In4P2BiSb [Pm], Pm atomic arrangement with 50% mixed pairs by HSE06 (remark: doubtful: it includes the strain energy of another functional's geometry) → ΔE relative to the Pmm2 configuration 1.515 meV/atom